Simulation summary

compound & symmetry & system & expt. & theory & result \\
\hline
corundum-type Mg4O9Ta2 & - & - & - & hybrid DFT (HSE06) & computed min. direct gap 5.97 eV; computed band-gap energy (incl. SOC) 5.91 eV \\
BCa3N3(110) & P4/mmm, no. 123 & - & - & r2SCAN+rVV10 & surface energy σ 0.83 J/m^2 \\
Hf3Cu4 & I4/mmm & - & - & DFT (r2SCAN) & modulus of elasticity in shear 60 GPa; Young modulus 157 GPa \\
B4HoMo & Pbam, no. 55 & - & - & DFT (r2SCAN) & modulus of elasticity in shear 202 GPa; Young modulus 467 GPa \\
Mn5O8 & C2/m, no. 12 & - & - & r2SCAN+U+rVV10 & enthalpy of formation -1.98 eV atom⁻¹ \\
B2 FeCo & Pm-3m & double counting: fixed, bands: pbesol, kelvin: 600 & FeCo (phase not stated): band gap 0 eV (metallic, no gap) & PBEsol+DMFT at 600 K with a fixed double counting, paramagnetic & paramagnetic DMFT band gap 0.0 eV; largest dynamically screened local magnetic moment along a single axis in the paramagnetic phase (DMFT) 2.40 μ_B; largest instantaneous local magnetic moment along one axis from DMFT 2.67 μ_B \\
delafossite CuGaO2 & R-3m & - & - & AFQMC on cohesion (with the RPA's size correction) & AFQMC cohesive energy 4.603 eV atom⁻¹; ratio of the correlation contribution to the total cohesive energy 45 % \\
double perovskite Ba2ScNbO6 & Fm-3m & - & - & AFQMC on the volume (with the RPA's size correction) & AFQMC bulk modulus 168.4 GPa; V_AFQMC 13.85 Å³/atom; ΔV/V (AFQMC − DFT) -0.9 % \\
N3NaSi2(110) & Cmc2_1, no. 36 & - & - & DFT (r2SCAN) & E_vac − E_VBM 4.54 eV \\
Ir3Zr5 & P6_3/mcm, no. 193 & - & - & DFT (r2SCAN) & modulus of elasticity in shear 50 GPa; Young modulus 137 GPa \\
O7Sc3W & C222_1, no. 20 & - & - & r2SCAN+U & computed min. direct gap 1.82 eV \\
stannite copper zinc germanium selenide(110) & I-42m, no. 121 & - & - & DFT (r2SCAN) & surface energy σ 0.48 J/m^2 \\
Cu2HgGeTe2Se2 & C2 & - & - & hybrid DFT (HSE06) & computed min. direct gap 0.42 eV; computed band-gap energy (incl. SOC) 0.30 eV \\
CoMnN2 & R3m, no. 160 & - & - & r2SCAN+DMFT at 600 K & magnetic-ion contribution to the states at the poorer edge of the DMFT gap (0 if there is no gap or a wide band sets it) 0.00 % \\
CeO7Pa2 & Immm, no. 71 & - & - & hybrid DFT (HSE06) & volume 11.7 Å³/atom \\
MoO6V3 & R3, no. 146 & - & - & r2SCAN+U & volume 10.6 Å³/atom \\